Simulation summary

Calculations on the CsCl-type RuSi(110) / 7 atomic planes of Ta-terminated rock-salt TaN(111) / CsCl-type RuSi(110) junction (listed from the bottom up, matched at 8:11:8 surface cells, strained by up to 3.6%, each crystal's close-packed rows turned from the last one's by 8° then 8°) with DFT-r2SCAN (remark: an idealized interface) yield a net Bader charge on the lower RuSi per unit interface area of -4.9 e/nm², a net sheet charge density of the TaN (Bader partitioning) of 9.8 e/nm² and a net charge per unit area of the upper RuSi from Bader analysis of -4.9 e/nm².